First-principles data

With DFT-r2SCAN, we obtain for the (11-20) surface of InGaNAs (R3m) (3.7 Å film) an average nearest-neighbour interatomic distance of 2.075 angstrom, a distance between the top and bottom atomic planes of the slab of 3.207 angstrom and a shortest interatomic contact of 1.861 angstrom.
With mBEEF, we obtain for Ta<sub>4</sub>PdIr<sub>11</sub> (Amm2) (near configuration) (remark: doubtful: it includes the strain energy of another functional's geometry) a pairwise interaction energy ΔE<sub>int</sub> (positive = repulsive) of -0.032 eV.
With DFT-HSE06, we obtain for an O substitutional on F (O<sub>F</sub>) in KSnF<sub>3</sub> (R-3) (8.33% O substitution) a calculated largest E<sub>g</sub> near the Fermi energy of 2.323 eV, a calculated HOMO-LUMO gap of 1.769 eV, a net spin magnetisation per cell of 1 μ_B and a largest local spin magnetic moment μ<sub>spin</sub> of 0.189 μ_B.
With DFT-HSE06, we obtain for the (100) surface of Cs2HgClBr3 (Immm) (10.9 Å film) an electron affinity (EA) of 3.51 eV.
Calculations on a Rh substitutional on Nb (Rh<sub>Nb</sub>) in NbTe<sub>4</sub> (C2/c) (site fraction 1/6) with DFT-HSE06 yield a calculated HOMO-LUMO gap of 0.000 eV.
Calculations on the (110) surface of Ca2RuRhO6 (C2/m) (5.9 Å film) with WC (remark: doubtful: it includes the strain energy of another functional's geometry) yield an E<sub>surf</sub> of 1.65 J/m².
With OFR2, we obtain for Au substituting for Cu in MgCu2SbS4 (I-42m) (1 in 8) (remark: doubtful: the average over energy may be far from the value at the Fermi level itself, and can even change the other way) a DOS within ~0.4 eV of E<sub>F</sub> of 0.328 states/eV per atom.
Calculations on the (010) surface of Sc4CP2 (Pbam) (10.3 Å film) with DFT-r2SCAN yield a DOS within ~0.2 eV of E<sub>F</sub> of 0.841 states/eV per atom.